When ordered Ga<sub>0.75</sub>Al<sub>0.25</sub>N [No. 156] (-2.25% uniaxial strain along [0001], other dimensions held) is calculated with GFN1-xTB (tight binding), the strain-induced change in total energy is 4.106 meV/atom and the tension-positive uniaxial stress is -4.647 GPa.
When TiPtSi<sub>2</sub> [No. 11] is calculated with DFT-PBEsol, the V/N is 15.3 A^3/atom.
We ran PET-OMat-S (machine-learned potential) on VCo3N [Pm-3m] (+0.5% biaxial strain in the (001) plane) and found that its V/N is 10.7 A^3/atom.
When Sc<sub>2</sub>V<sub>2</sub>IrCu [No. 123] is calculated with SevenNet-l3i5 (machine-learned potential), the VRH shear modulus G is 29.54 GPa, the VRH Young's modulus is 81.53 GPa, the C11 is 142.4 GPa, the C12 is 87.91 GPa, the C13 is 105.2 GPa and the C33 is 139.1 GPa.